Computed values

Formula & Space group & Method & Shortest distance between two atoms [Å] \\
\hline
NaInSeTe & C2/m, No. 12 & DFT (PBEsol) & 2.621 \\
Fe2InSb & P21, No. 4 & DFT (PBEsol) & 2.519 \\